First-principles data

cobalt (Co) (P63/mmc), decohesion at a (0001) layer of arsenic atoms substituting for cobalt, As areal density 4.78 nm⁻², i.e. 1 per 4 in-plane primitive cells, uncharged cell, interlayer spacing 1.98 Å at the cut by PBEsol -> traction at a rigid opening displacement of 0.25 Å 24.8 GPa, traction at a rigid opening displacement of 0.45 Å 29.8 GPa, traction at a rigid opening displacement of 0.51 Å 30.2 GPa, traction at a rigid opening displacement of 0.65 Å 29.1 GPa, traction at a rigid opening displacement of 0.9 Å 24.2 GPa, traction at a rigid opening displacement of 1.4 Å 14.1 GPa
wurtzite AlN (P63mc), Co on Al's site by HSE06 (remark: a charge may not be stable; this method missed its lab check) -> lowest charge state that is stable -2 e
an isolated pair of neutral Sr and Lu atoms, lowest electronic state found, head-on collision, by centre-of-mass energy by scalar-relativistic ωB97M-V (remark: not checked against measurements) -> minimum internuclear distance at a collision energy of 1000 eV 0.687 Å, minimum internuclear distance at a collision energy of 3000 eV 0.508 Å
monoclinic HfO2 (P21/c), Au on Hf's site, charge +1, atom: O with 3 Hf at 2.06 to 2.12 Å, 2.8 Å from the defect by r2SCAN -> net Bader charge on O in the ground state -1.29 e, Δq_Bader(O) relative to the pristine bulk 0.06 e
CaNi2Ge2 (I4/mmm) by RPBE (remark: not checked against measurements) -> electron-phonon coupling constant λ 0.443, λtr along the a axis 0.519, transport EPC constant λtr (c axis) 0.423, logarithmically averaged phonon energy ħω_log 11.7 meV
Ru(cyclo[C(CH(CH2)(CH3))CHCHC(CH3)CHCH]) adsorbed on Ru(10-15) by r2SCAN+rVV10//rev-vdW-DF2 (remark: the same calculation in rev-vdW-DF2 missed its lab check) -> E_f [reference phases: Ru(s), CH4(g), H2(g)] 6.98 eV
gaseous TiCp(NH2)2⁻, triplet, anion of: diamido(cyclopentadienyl)titanium by ωB97M-V//ωB97X-D3(BJ) (remark: the singlet is spin-contaminated, so the true gap may differ much) -> E(singlet) − E(triplet) 0.17 eV
Pca2₁ HfO2 with 3.12% Ba on cation sites, compensated by vacancies on 1.56% of O sites, (111) film, +1% biaxial strain, Hf31BaO63 SQS cell, homogeneous polarization switching with polar and spacer layers interchanged by HSE06 on r2SCAN+rVV10 geometries (remark: not checked against measurements; may be too low, as this method's own top may lie elsewhere) -> ferroelectric switching barrier 49.6 meV per formula unit